When a Ga atom (bonded to 4 O; 3.04 Å from the defect) at interstitial H (charge -1; as a hydroxyl; nearest metals Zn at 2.4 Å, Ga at 2.6 Å, In at 2.7 Å, In at 2.8 Å and Ga at 3.0 Å) in amorphous multicomponent oxide with In, Ga and Zn cations in a mole ratio of 2:3:1 is calculated with r2SCAN (remark: not checked against measurements; a learned potential made the glass; it may ionize in a larger cell; metals trap two of the electrons, and in HSE06 such forms are almost never as stable as charge +1; without the cell's charged background, about 0.2 eV higher per unit of positive charge; with the core hole its sign may differ), the initial-state Ga 1s binding-energy shift (relative to its element's mean in the defect-free film) is -0.01 eV and the initial-state Ga 1s binding-energy shift (relative to the same atom without the defect) is -0.39 eV. When the reaction Ru(CH2CHCHCH2)(CO)3* → Ru(CH2CHCHCH2)(CO)2* + CO* on Ru(0001) precovered with 10.1 O per nm² (1.59 nm² cell) is calculated with harmonic transition-state theory on r2SCAN+rVV10//rev-vdW-DF2 (remark: the same calculation in rev-vdW-DF2 missed its lab check on clean surfaces' barriers; the barrier may be too high, as the path starts above the reactants' lowest state; the saddle has no imaginary mode on a rigid slab; may be too fast, as any rise to the separated fragments isn't counted), the log10 of the reaction probability per collision from the gas (300 °C, if the layer doesn't block it) is 0.0.